Calculated properties

Sn4TeS3Se4 (space group #156), free-standing 2D crystal, 2-layer; DFT-r2SCAN (remark: doubtful); E_vac − E_VBM 6.17 eV